According to LAK, Li3Al2 (space group R-3m) (r2SCAN structure) has a product ρλ of resistivity and mean free path (constant mean free path, along a) of 16.4 ×10⁻¹⁶ Ω m², a product ρλ of resistivity and mean free path (constant mean free path, along c) of 18.8 ×10⁻¹⁶ Ω m² and a product ρλ of resistivity and mean free path (constant mean free path, from the conductivity's mean over directions) of 17.1 ×10⁻¹⁶ Ω m². At the r2SCAN meta-GGA level, ZrSi2 (space group Cmcm) (r2SCAN structure, axes c < a < b) shows a product ρλ of resistivity and mean free path (constant mean free path, along a) of 22.1 ×10⁻¹⁶ Ω m², a product ρλ of resistivity and mean free path (constant mean free path, along b) of 41.1 ×10⁻¹⁶ Ω m², a product ρλ of resistivity and mean free path (constant mean free path, along c) of 18.3 ×10⁻¹⁶ Ω m² and a product ρλ of resistivity and mean free path (constant mean free path, from the conductivity's mean over directions) of 24.1 ×10⁻¹⁶ Ω m². At the LAK level, hexagonal SrHg2 (space group No. 191) (r2SCAN structure) (remark: the lattice has imaginary phonons at 295 K in one or more functionals) shows a product ρλ of resistivity and mean free path (constant mean free path, along a) of 16.6 ×10⁻¹⁶ Ω m², a product ρλ of resistivity and mean free path (constant mean free path, along c) of 17.4 ×10⁻¹⁶ Ω m² and a product ρλ of resistivity and mean free path (constant mean free path, from the conductivity's mean over directions) of 16.9 ×10⁻¹⁶ Ω m². At the LAK level, cubic LiIrAl2 (space group No. 225) (r2SCAN structure) shows a product ρλ of resistivity and mean free path (constant mean free path) of 8.45 ×10⁻¹⁶ Ω m².